Calculated properties

Calculations on Zr8Bi15LuO40 [P1, no. 1] with r2SCANh yield an average volume per atom of 13.3 Å^3/atom.
With r2SCAN, we obtain for Al3Mo4Sc2C3 [Cmcm, no. 63] a computed energy gap of 0.00 eV.
Calculations on the (211) surface of Al4ZnNi [I4/mcm, no. 140] (nonmagnetic calculation) with r2SCAN yield a surface energy of 1.28 J m-2.
Calculations on Hf2PtCu [P21/m] with r2SCAN yield an average energy of a set of vacancies of 1.96 eV.